Computed values

r2SCAN+SOC predicts that TiNb2Al9 (space group Fmmm) (at 5 GPa) has a D(E) averaged from about 0.4 eV below to about 0.4 eV above E$_{F}$ of 0.259 states/eV per atom.
r2SCAN gives SnCo$_{2}$Y (space group Fm-3m) a D(E) averaged from about 0.2 eV below to about 0.2 eV above E$_{F}$ of 0.887 states/eV per atom, an average electron speed at the Fermi level of 2.583 10⁵ m/s, a spin polarization near the Fermi level of -34.49 % and a maximum local spin moment of 0.980 μ_B.
HSE06 predicts that InCu$_{2}$ (space group Cmcm) (under 4 GPa) has a D(E) averaged from about 0.2 eV below to about 0.2 eV above E$_{F}$ of 0.232 states/eV per atom.
PBEsol+DMFT predicts that MoBaPO6 (space group P312, no. 149) (remark: not the ground state) has a largest paramagnetic-state d-shell local moment at long times of 0.903 μ_B and an instantaneous d-shell moment (maximum over sites) of 1.650 μ_B.